First-principles data

crystal, symmetry, functional, average volume per atom [Å^3/atom]
orthorhombic Mg3InBi, Cmcm, r2SCAN+rVV10, 24.0
orthorhombic Au2Al, Pnma, r2SCAN, 16.6
monoclinic Rb2HoYS4, P2/m, r2SCAN+rVV10, 26.8
orthorhombic Y2Zn5Ga, Cmcm, r2SCAN, 18.5
tetragonal Pd2Ag3, P4/mmm, r2SCAN, 16.4
monoclinic LaYPd2, P21/m, r2SCAN, 23.9
monoclinic La6GeSb2Se3, C2/m, r2SCAN+rVV10, 30.9
tetragonal Sr2Pd4Zn3Ga, P-4m2, r2SCAN, 19.7
hexagonal BaRh6Ge3Si, P-6m2, r2SCAN, 15.8
orthorhombic LaNi6Ga6, Immm, r2SCAN, 13.9
rhombohedral Sc3Cu2Ga7, R-3m, r2SCAN, 16.2
rhombohedral Rh3Bi2S2, R-3m, r2SCAN, 19.3
MnAuSb2, Pm, r2SCAN, 22.0
cubic TbRu4P12, Im-3, r2SCAN, 15.3
SmGdO2Se, P3m1, r2SCAN, 18.3
tetragonal NaCd2InO4, I-42m, r2SCAN, 16.0